Calculated properties

With r²SCAN+rVV10, we obtain for a Pca2_1 HfO2 (011) slab in vacuum (4 cation layers) (polar axis ∥ c, H2O adsorbed on both sides (3 per side per 37 Å² cell), the positive side losing 1 H⁺ per cell to the negative side) (remark: the same calculation in HSE06 missed its lab check; some molecules are loosely bound and turn easily; sensitive to the arrangement of H; the k-mesh can miss a band edge) an IP (bulk VBM, P⁺ surface) of 6.62 eV and an E_vac − E_VBM(bulk) at the negative polar surface of 6.75 eV.
With HSE06 on r²SCAN+rVV10 geometries, we obtain for a Pca2_1 ZrO2 (111) slab in vacuum (3 cation layers) (polar c axis, F⁻ adsorption on the positive face and F-for-O substitution on the negative face, 1 of each per 46 Å² surface cell) (remark: this method missed its lab check; the k-mesh can miss a band edge) an IP (bulk VBM, P⁺ surface) of 8.33 eV and an E_vac − E_VBM(bulk) at the negative polar surface of 7.96 eV.
With HSE06 on r²SCAN+rVV10 geometries, we obtain for a slab model of the tetragonal Hf0.5Zr0.5O2 (001) surface (P42/nmc, free-standing, 6 cation layers) (hkl for a 3.6 × 3.6 × 5.2 Å cell, Hf/Zr planes alternating, +1 O (peroxide) per face per 26 Å²) (remark: not checked against measurements; the k-mesh can miss a band edge) a mean IE of the two faces of 8.25 eV, an electron affinity averaged over both surfaces of 2.92 eV and a theoretical electronic band gap (counting any surface states) of 5.34 eV.
With HSE06 on r²SCAN+rVV10 geometries, we obtain for a Pbcn TiO2 (001) slab model (α-PbO2 prototype, 5 cation layers, no substrate) (indices based on a 4.5 × 5.5 × 4.9 Å unit cell, bare surfaces) (remark: not checked against measurements; the k-mesh can miss a band edge) a mean IE of the two faces of 7.92 eV, an electron affinity averaged over both surfaces of 3.89 eV and a theoretical electronic band gap (counting any surface states) of 4.03 eV.